Relaxed structures from a DFT study of SiH3SiHSiH3 adsorbed on Sc/Si-terminated ScSi(010) (axes c < a < b)

They can include metastable forms and reference structures, such as a clean host or a free molecule. Learned potentials proposed many of the starting structures, and made any amorphous part.

A slab (H7Sc32Si35), relaxed in rev-vdW-DF2 with the first 32 atoms held:
74
Lattice="10.8048 0 0 -0.896 10.7675 0 0 0 25" pbc="T T F"
Sc 0.619 0.673 6
Sc 6.022 0.673 6
Sc 3.096 3.365 6
Sc 8.499 3.365 6
Sc 0.171 6.057 6
Sc 5.574 6.057 6
Sc 2.648 8.749 6
Sc 8.051 8.749 6
Si 3.321 0.673 6.562
Si 8.723 0.673 6.562
Si 0.395 3.365 6.562
Si 5.798 3.365 6.562
Si 2.873 6.057 6.562
Si 8.275 6.057 6.562
Si -0.053 8.749 6.562
Si 5.35 8.749 6.562
Si 4.559 2.019 8.182
Si 9.961 2.019 8.182
Si 1.634 4.711 8.182
Si 7.036 4.711 8.182
Si 4.111 7.403 8.182
Si 9.514 7.403 8.182
Si 1.186 10.095 8.182
Si 6.588 10.095 8.182
Sc 1.858 2.019 8.744
Sc 7.26 2.019 8.744
Sc 4.335 4.711 8.744
Sc 9.738 4.711 8.744
Sc 1.41 7.403 8.744
Sc 6.812 7.403 8.744
Sc 3.887 10.095 8.744
Sc 9.289 10.095 8.744
Sc 4.546 2.022 10.934
Sc 9.941 2.001 10.921
Sc 1.636 4.734 10.943
Sc 7.029 4.697 10.931
Sc 4.134 7.413 10.936
Sc 1.188 10.12 10.938
Sc 6.589 10.084 10.937
Sc 9.536 7.399 10.954
Si 1.845 2.04 11.498
Si 7.249 2.01 11.48
Si 4.334 4.716 11.5
Si 9.721 4.685 11.484
Si 1.439 7.438 11.496
Si 6.835 7.397 11.508
Si 3.89 10.102 11.486
Si 9.294 10.093 11.504
Si 0.607 0.705 13.13
Si 3.09 3.373 13.147
Si 0.186 6.078 13.064
Si 5.593 6.056 13.149
Si 6.013 0.672 13.152
Si 8.454 3.323 13.153
Si 8.064 8.747 13.157
Si 2.679 8.784 13.151
Sc 3.313 0.681 13.588
Sc 8.713 0.669 13.577
Sc 0.349 3.404 13.634
Sc 5.785 3.357 13.579
Sc 2.894 6.088 13.626
Sc -0.023 8.768 13.643
Sc 5.356 8.756 13.584
Sc 8.323 6.021 13.65
Si 0.768 6.709 15.455
H 0.233 9.791 15.538
H 0.259 3.668 15.582
H 8.734 6.008 15.574
H 2.248 6.217 15.643
Si 10.024 4.97 15.689
Si 0.654 8.747 16.602
H 9.576 4.515 17.051
H 1.914 9.351 17.142
H -0.436 8.824 17.62

A slab (H7Sc32Si35), relaxed in rev-vdW-DF2 with the first 32 atoms held:
74
Lattice="10.8048 0 0 -0.896 10.7675 0 0 0 25" pbc="T T F"
Sc 0.619 0.673 6
Sc 6.022 0.673 6
Sc 3.096 3.365 6
Sc 8.499 3.365 6
Sc 0.171 6.057 6
Sc 5.574 6.057 6
Sc 2.648 8.749 6
Sc 8.051 8.749 6
Si 3.321 0.673 6.562
Si 8.723 0.673 6.562
Si 0.395 3.365 6.562
Si 5.798 3.365 6.562
Si 2.873 6.057 6.562
Si 8.275 6.057 6.562
Si -0.053 8.749 6.562
Si 5.35 8.749 6.562
Si 4.559 2.019 8.182
Si 9.961 2.019 8.182
Si 1.634 4.711 8.182
Si 7.036 4.711 8.182
Si 4.111 7.403 8.182
Si 9.514 7.403 8.182
Si 1.186 10.095 8.182
Si 6.588 10.095 8.182
Sc 1.858 2.019 8.744
Sc 7.26 2.019 8.744
Sc 4.335 4.711 8.744
Sc 9.738 4.711 8.744
Sc 1.41 7.403 8.744
Sc 6.812 7.403 8.744
Sc 3.887 10.095 8.744
Sc 9.289 10.095 8.744
Sc 4.564 2.016 10.937
Sc 9.959 2.02 10.935
Sc 1.64 4.717 10.95
Sc 7.044 4.703 10.935
Sc 4.114 7.397 10.942
Sc 9.51 7.403 10.939
Sc 1.176 10.103 10.923
Sc 6.585 10.087 10.947
Si 1.86 2.026 11.498
Si 7.261 2.01 11.499
Si 4.339 4.705 11.507
Si 9.747 4.716 11.496
Si 1.402 7.405 11.488
Si 6.815 7.398 11.508
Si 3.884 10.094 11.491
Si 9.286 10.094 11.506
Si 0.608 0.69 13.135
Si 3.111 3.356 13.149
Si 5.598 6.03 13.134
Si 0.174 6.079 13.149
Si 2.622 8.761 13.067
Si 6.018 0.658 13.158
Si 8.508 3.362 13.158
Si 8.051 8.747 13.168
Sc 3.312 0.654 13.614
Sc 8.718 0.672 13.589
Sc 5.804 3.347 13.585
Sc 0.406 3.382 13.589
Sc 8.29 6.053 13.587
Sc -0.023 8.768 13.634
Sc 2.908 6.099 13.669
Sc 5.305 8.713 13.656
H 2.13 5.197 15.443
H 2.989 0.194 15.656
H 0.541 9.013 15.707
Si 3.754 8.082 15.95
Si 1.916 9.526 16.186
Si 2.511 6.15 16.598
H 1.189 6.398 17.254
H 4.333 8.044 17.367
H 3.332 5.272 17.488
H 1.53 9.883 17.598

A slab (H7Sc32Si35), relaxed in rev-vdW-DF2 with the first 32 atoms held:
74
Lattice="10.8048 0 0 -0.896 10.7675 0 0 0 25" pbc="T T F"
Sc 0.619 0.673 6
Sc 6.022 0.673 6
Sc 3.096 3.365 6
Sc 8.499 3.365 6
Sc 0.171 6.057 6
Sc 5.574 6.057 6
Sc 2.648 8.749 6
Sc 8.051 8.749 6
Si 3.321 0.673 6.562
Si 8.723 0.673 6.562
Si 0.395 3.365 6.562
Si 5.798 3.365 6.562
Si 2.873 6.057 6.562
Si 8.275 6.057 6.562
Si -0.053 8.749 6.562
Si 5.35 8.749 6.562
Si 4.559 2.019 8.182
Si 9.961 2.019 8.182
Si 1.634 4.711 8.182
Si 7.036 4.711 8.182
Si 4.111 7.403 8.182
Si 9.514 7.403 8.182
Si 1.186 10.095 8.182
Si 6.588 10.095 8.182
Sc 1.858 2.019 8.744
Sc 7.26 2.019 8.744
Sc 4.335 4.711 8.744
Sc 9.738 4.711 8.744
Sc 1.41 7.403 8.744
Sc 6.812 7.403 8.744
Sc 3.887 10.095 8.744
Sc 9.289 10.095 8.744
Sc 9.98 2.029 10.934
Sc 1.634 4.713 10.922
Sc 4.108 7.402 10.917
Sc 9.504 7.405 10.947
Sc 1.182 10.106 10.934
Sc 6.588 10.093 10.942
Sc 4.57 2.016 10.965
Sc 7.038 4.716 10.96
Si 1.862 2.028 11.518
Si 7.272 2.013 11.487
Si 4.33 4.716 11.509
Si 9.738 4.718 11.487
Si 1.405 7.409 11.469
Si 6.812 7.404 11.524
Si 3.888 10.09 11.471
Si 9.293 10.1 11.527
Si 6.024 0.62 13.127
Si 3.074 3.389 13.147
Si 8.531 3.375 13.075
Si 0.188 6.072 13.087
Si 5.542 6.082 13.133
Si 2.642 8.765 13.139
Si 0.639 0.682 13.163
Si 8.049 8.735 13.178
Sc 3.372 0.702 13.624
Sc 2.846 6.079 13.576
Sc -0.041 8.733 13.598
Sc 5.33 8.758 13.589
Sc 8.696 0.71 13.654
Sc 0.354 3.403 13.671
Sc 5.837 3.365 13.678
Sc 8.25 5.98 13.763
H 5.346 2.228 15.228
H 9.621 6.171 15.417
H 8.565 1.279 15.559
Si 7.024 1.876 15.58
H -0.016 3.982 15.697
Si 7.295 4.2 15.922
Si 9.521 4.781 16.115
H 6.569 1.06 16.754
H 6.659 4.641 17.223
H 9.955 5.181 17.495

A slab (H7Sc32Si35), relaxed in rev-vdW-DF2 with the first 32 atoms held:
74
Lattice="10.8048 0 0 -0.896 10.7675 0 0 0 25" pbc="T T F"
Sc 0.619 0.673 6
Sc 6.022 0.673 6
Sc 3.096 3.365 6
Sc 8.499 3.365 6
Sc 0.171 6.057 6
Sc 5.574 6.057 6
Sc 2.648 8.749 6
Sc 8.051 8.749 6
Si 3.321 0.673 6.562
Si 8.723 0.673 6.562
Si 0.395 3.365 6.562
Si 5.798 3.365 6.562
Si 2.873 6.057 6.562
Si 8.275 6.057 6.562
Si -0.053 8.749 6.562
Si 5.35 8.749 6.562
Si 4.559 2.019 8.182
Si 9.961 2.019 8.182
Si 1.634 4.711 8.182
Si 7.036 4.711 8.182
Si 4.111 7.403 8.182
Si 9.514 7.403 8.182
Si 1.186 10.095 8.182
Si 6.588 10.095 8.182
Sc 1.858 2.019 8.744
Sc 7.26 2.019 8.744
Sc 4.335 4.711 8.744
Sc 9.738 4.711 8.744
Sc 1.41 7.403 8.744
Sc 6.812 7.403 8.744
Sc 3.887 10.095 8.744
Sc 9.289 10.095 8.744
Sc 4.553 2.026 10.934
Sc 9.955 2.017 10.95
Sc 1.634 4.711 10.937
Sc 7.035 4.708 10.94
Sc 4.114 7.409 10.945
Sc 9.523 7.395 10.924
Sc 1.185 10.097 10.943
Sc 6.583 10.098 10.938
Si 1.85 2.017 11.5
Si 7.257 2.024 11.507
Si 4.338 4.72 11.497
Si 9.735 4.709 11.506
Si 1.414 7.406 11.505
Si 6.817 7.397 11.484
Si 3.883 10.1 11.502
Si 9.293 10.095 11.489
Si 6.002 0.691 13.127
Si 0.181 6.05 13.138
Si 8.064 8.735 13.056
Si 0.609 0.667 13.159
Si 3.094 3.37 13.156
Si 8.496 3.37 13.167
Si 5.582 6.069 13.153
Si 2.653 8.754 13.164
Sc 3.31 0.679 13.586
Sc 0.395 3.36 13.59
Sc 5.792 3.378 13.588
Sc 2.882 6.061 13.587
Sc 8.284 6.093 13.637
Sc -0.075 8.739 13.628
Sc 5.394 8.78 13.645
Sc 8.697 0.633 13.657
H 8.415 6.661 15.716
H -0.675 8.432 15.665
H 5.949 8.797 15.674
Si 7.141 9.801 15.888
Si 8.734 8.092 16.208
H 9.127 7.75 17.622
H 6.117 0.56 17.948
Si 6.419 10.431 18.058
H 8.39 0.452 18.742
H 6.043 9.298 18.964

A slab (H7Sc32Si35), relaxed in rev-vdW-DF2 with the first 32 atoms held:
74
Lattice="10.8048 0 0 -0.896 10.7675 0 0 0 25" pbc="T T F"
Sc 0.619 0.673 6
Sc 6.022 0.673 6
Sc 3.096 3.365 6
Sc 8.499 3.365 6
Sc 0.171 6.057 6
Sc 5.574 6.057 6
Sc 2.648 8.749 6
Sc 8.051 8.749 6
Si 3.321 0.673 6.562
Si 8.723 0.673 6.562
Si 0.395 3.365 6.562
Si 5.798 3.365 6.562
Si 2.873 6.057 6.562
Si 8.275 6.057 6.562
Si -0.053 8.749 6.562
Si 5.35 8.749 6.562
Si 4.559 2.019 8.182
Si 9.961 2.019 8.182
Si 1.634 4.711 8.182
Si 7.036 4.711 8.182
Si 4.111 7.403 8.182
Si 9.514 7.403 8.182
Si 1.186 10.095 8.182
Si 6.588 10.095 8.182
Sc 1.858 2.019 8.744
Sc 7.26 2.019 8.744
Sc 4.335 4.711 8.744
Sc 9.738 4.711 8.744
Sc 1.41 7.403 8.744
Sc 6.812 7.403 8.744
Sc 3.887 10.095 8.744
Sc 9.289 10.095 8.744
Sc 4.55 2.009 10.945
Sc 9.957 2.026 10.938
Sc 1.638 4.718 10.944
Sc 7.044 4.705 10.93
Sc 4.128 7.389 10.929
Sc 9.524 7.415 10.945
Sc 1.173 10.106 10.947
Sc 6.578 10.087 10.952
Si 1.856 2.034 11.514
Si 7.251 2.007 11.501
Si 4.34 4.696 11.5
Si 9.748 4.722 11.501
Si 1.412 7.397 11.482
Si 6.827 7.401 11.508
Si 3.89 10.098 11.493
Si 9.276 10.1 11.513
Si 2.635 8.753 13.047
Si 0.6 0.698 13.145
Si 6.008 0.66 13.147
Si 3.094 3.389 13.148
Si 5.595 6.035 13.113
Si 0.181 6.078 13.145
Si 8.5 3.365 13.16
Si 8.037 8.75 13.171
Sc 8.702 0.677 13.604
Sc 5.799 3.346 13.592
Sc 0.397 3.393 13.607
Sc 8.292 6.052 13.589
Sc 3.285 0.642 13.679
Sc 2.93 6.145 13.692
Sc 5.256 8.68 13.713
Sc -0.022 8.793 13.657
H 3.478 1.597 15.64
H 2.615 6.41 15.641
H 4.759 9.046 15.615
Si 1.878 9.391 15.656
Si 3.6 7.801 15.786
H 0.447 8.826 15.871
Si 2.924 0.667 16.758
H 1.644 1.345 17.137
H 4.071 7.426 17.165
H 3.952 0.862 17.826
